| compound | symmetry | case | method | remark | result |
|---|---|---|---|---|---|
| ordered PbTe0.125S0.125Se0.75 | P2/m | - | MACE-MPA-0 (machine-learned potential) | - | transverse speed of sound in a polycrystal 1.661 km/s; elastic Debye temperature 176.4 K |
| La2Mg3Cd5 | Amm2 | - | PBEsol | - | density 6.044 g/cm³; mean distance to the nearest neighbour 2.894 Å; lattice constant a 6.408 Å; lattice constant b 6.957 Å; lattice constant c 11.25 Å; mean distance from Cd to its 5 nearest neighbours 2.825 Å |
| TlGaTeS | R3m | - | PBE+D3(BJ) | - | lattice constant a 3.967 Å; lattice constant c 24.59 Å; density 6.448 g/cm³; mean distance to the nearest neighbour 2.604 Å; mean spacing of the layers 8.198 Å |
| ScAuGe(10-10) surface | P63mc | 7.5 Å thick layer | PBEsol | - | density of states within about 0.2 eV of the Fermi level 0.637 states/eV per atom |
| BaFeNiAl9 | P-6m2 | - | r2SCAN | - | density of states within about 0.4 eV of the Fermi level 0.232 states/eV per atom |
| Ga2AlNP2 | Cm | (010) surface, 5.5 Å film | PBE | - | ionization potential 5.40 eV |
| CrSBr | Pmmn | 2D sheet, 1L | rev-vdW-DF2 | - | mean distance to the nearest neighbour 2.421 Å; height between the outermost atoms 5.638 Å; lattice constant a 3.510 Å; lattice constant b 4.696 Å |
| LuGaO3(001) surface | C2/m | 6.0 Å thick layer | MACE-MPA-0 (machine-learned potential) | - | surface energy 1.31 J/m² |
| H2CrO2 | Cmc21 | 2D sheet, N = 2 layers | rVV10 | not the ground state | electron affinity 2.62 eV |
| HfCo2 | Fd-3m | Zn_Co, 1/16 substitution | PBEsol | doubtful | net spin moment of the cell 5.3 μB |
| ordered MoS1.5Te0.25Se0.25 | - | 2D sheet | LDA | doubtful | hole mass (harmonic mean over directions) 4.281 m_e |
| Si13C3 | Pm | - | r2SCAN | - | density of states within about 0.4 eV of the Fermi level 0.088 states/eV per atom |
| BeGeAs2(11-20) surface | R3m | 3.9 Å thick layer | PBEsol | - | electron affinity 4.36 eV |
| CdI2-type MgBr2 | P-3m1 | Te substituting for Br, under -0.5% of biaxial strain in the (0001) plane, 1 in 18 | PBE+D3 | - | net spin moment of the cell 1 μB; largest spin moment on one atom 0.397 μB |
| BiSbSe3 | Pnma | (100) surface, 17.4 Å film | HSE06@PBE | - | ionization potential 5.52 eV |
| B2AsSb | R3m | Ge_B (next to 3 As and 1 Sb), 1/14 substitution | PBE | - | calculated widest gap near the Fermi level 0.662 eV; calculated gap between filled and empty levels 0.000 eV |